Computed values

DFT (r2SCAN) gives the (001) surface of Gd(SO4)(OH) (P21/c) (ending in O over H, 2 O and S) a sphere-integrated magnetic moment of the topmost gadolinium atoms of 6.88 μB. r2SCAN+U gives the (100) surface of holmium ferrite (Pnma) (2 O termination above Ho) (remark: 4f moments left out) a sphere-integrated magnetic moment of the topmost iron atoms of 3.77 μB. r2SCAN+U gives the (221) surface of LaCoB3O7 (Cmme) (ending in 2 O over B) a sphere-integrated magnetic moment of the topmost cobalt atoms of 2.52 μB. DFT (r2SCAN) predicts that the (11-2) surface of AgSbAsO6 (C2/c) (ending in O over O and O) has a sphere-integrated magnetic moment of the topmost silver atoms of 0.41 μB. DFT (r2SCAN) predicts that the (100) surface of C15 ZrCo2 (Fd-3m) (half a layer of Zr termination above 2 Co) has a sphere-integrated magnetic moment of the topmost zirconium atoms of 0.36 μB and a sphere-integrated magnetic moment of the topmost cobalt atoms of 1.56 μB. DFT (r2SCAN) predicts that the (010) surface of MnN (Pmmn) (ending in N over Mn) has a sphere-integrated magnetic moment of the topmost manganese atoms of 2.76 μB. DFT (r2SCAN) predicts that the (01-12) surface of Ba4TiRu3O12 (R-3m) (ending in BaO over BaO2) has a sphere-integrated magnetic moment of the topmost ruthenium atoms of 0.75 μB. r2SCAN+U predicts that the (100) surface of double perovskite strontium nickel molybdate (I4/m) (O termination above O) has a sphere-integrated magnetic moment of the topmost nickel atoms of 1.59 μB. DFT (r2SCAN) predicts that the (0001) surface of SrIr2O6 (P-31m) (ending in half a plane of Sr over 3 O) has a sphere-integrated magnetic moment of the topmost iridium atoms of 0.66 μB. r2SCAN+rVV10 gives the (100) surface of CeYb3S6 (P21/m) (S termination above Yb) a sphere-integrated magnetic moment of the topmost ytterbium atoms of 0.56 μB and a sphere-integrated magnetic moment of the topmost cerium atoms of 0.10 μB. DFT (r2SCAN) gives the (10-10) surface of Ba5In2Al2IrO13Cl (P63/mmc) (Ba4Al2O3Cl termination above 2 O) a sphere-integrated magnetic moment of the topmost iridium atoms of 0.82 μB. DFT (r2SCAN) predicts that the (110) surface of cubic perovskite BaMoO3 (Pm-3m) (half a layer of O termination above BaMoO) has a sphere-integrated magnetic moment of the topmost molybdenum atoms of 0.65 μB. DFT (r2SCAN) gives the (001) surface of MnFe2B4 (Immm) (ending in Fe over B) a sphere-integrated magnetic moment of the topmost iron atoms of 2.26 μB and a sphere-integrated magnetic moment of the topmost manganese atoms of 2.38 μB. r2SCAN+rVV10 predicts that the (10-10) surface of Tb7FeI12 (R-3) (ending in I over I, I, Tb, I, Tb, I, I, Tb and TbFe) (remark: 4f moments left out) has a sphere-integrated magnetic moment of the topmost iron atoms of 0.56 μB. DFT (r2SCAN) gives the (001) surface of LaCuNb2O7Br (P4/mmm) (half a layer of CuBr termination above O) a sphere-integrated magnetic moment of the topmost copper atoms of 0.60 μB. r2SCAN+U gives the (100) surface of Ni2SiO4 (Fd-3m) (ending in half a plane of Ni2O4 over Si, Ni2O4, Si, Ni2O4, Si, Ni2O4 and Si) a sphere-integrated magnetic moment of the topmost nickel atoms of 1.53 μB. r2SCAN+rVV10 predicts that the (11-1) surface of VSe4 (C2/c) (2 Se termination above Se) has a sphere-integrated magnetic moment of the topmost vanadium atoms of 1.18 μB. DFT (r2SCAN) predicts that the (110) surface of GeMoO4 (I41md) (2 O termination above GeMo) has a sphere-integrated magnetic moment of the topmost molybdenum atoms of 0.83 μB. DFT (r2SCAN) predicts that the (103) surface of U2SbN2 (I4/mmm) (ending in N over U2Sb) has a sphere-integrated magnetic moment of the topmost uranium atoms of 1.40 μB. DFT (r2SCAN) predicts that the (100) surface of tetragonal copper manganese arsenide (P4/nmm) (MnCuAs termination above MnCuAs) has a sphere-integrated magnetic moment of the topmost manganese atoms of 4.09 μB. DFT (r2SCAN) gives the (001) surface of LaFe2Ge2 (I4/mmm) (ending in half a plane of La over Ge) a sphere-integrated magnetic moment of the topmost iron atoms of 2.87 μB. r2SCAN+U gives the (10-12) surface of NiAs2O6 (P-31m) (O termination above As) a sphere-integrated magnetic moment of the topmost nickel atoms of 1.69 μB. DFT (r2SCAN) predicts that the (103) surface of ZrMnSi2 (Immm) (half a layer of ZrSi2 termination above half a layer of Mn, half a layer of ZrSi2 and 2 Si) has a sphere-integrated magnetic moment of the topmost manganese atoms of 3.60 μB. DFT (r2SCAN) predicts that the (101) surface of Mg7Zr (I4/mmm) (half a layer of Mg termination above Mg, Mg, Mg and Zr) has a sphere-integrated magnetic moment of the topmost zirconium atoms of 0.69 μB. DFT (r2SCAN) gives the (111) surface of Co2NbGa (Fm-3m) (half a layer of Ga termination above Co) a sphere-integrated magnetic moment of the topmost cobalt atoms of 1.30 μB. r2SCAN+U gives the (100) surface of goethite (iron(III) oxide-hydroxide) (Pnma) (O termination above H) a sphere-integrated magnetic moment of the topmost iron atoms of 3.84 μB. DFT (r2SCAN) gives the (101) surface of BaNd2CoS5 (I4/mcm) (half a layer of S termination above Nd) (remark: 4f moments left out) a sphere-integrated magnetic moment of the topmost cobalt atoms of 2.28 μB. DFT (r2SCAN) predicts that the (10-11) surface of Ba4HfRu3O12 (R-3m) (ending in half a plane of Hf over Ba) has a sphere-integrated magnetic moment of the topmost ruthenium atoms of 1.08 μB. DFT (r2SCAN) predicts that the (210) surface of La2IrO5 (I4/m) (LaO termination above IrO3) has a sphere-integrated magnetic moment of the topmost iridium atoms of 0.28 μB. DFT (r2SCAN) gives the (10-11) surface of MgRhF6 (R-3) (half a layer of Mg termination above F) a sphere-integrated magnetic moment of the topmost rhodium atoms of 0.53 μB. DFT (r2SCAN) predicts that the (100) surface of Cr3Ir (Pm-3n) (half a layer of Cr termination above Cr2Ir) has a sphere-integrated magnetic moment of the topmost chromium atoms of 3.32 μB. r2SCAN+U+rVV10 predicts that the (0001) surface of K3Mo2Br9 (P63/m) (K termination above 3 Br) has a sphere-integrated magnetic moment of the topmost molybdenum atoms of 2.22 μB.